First-principles data

| crystal | space group | theory | bulk over shear modulus | longitudinal sound speed [km/s] | transverse sound speed [km/s] | mean sound speed [km/s] | Debye temperature [K] | minimum lattice thermal conductivity [W/(m K)] |
|---|---|---|---|---|---|---|---|---|
| Cs₂NbSCl₅ | I4mm, no. 107 | r2SCAN+rVV10 | 1.98 | 2.76 | 1.51 | 1.69 | 162 | 0.34 |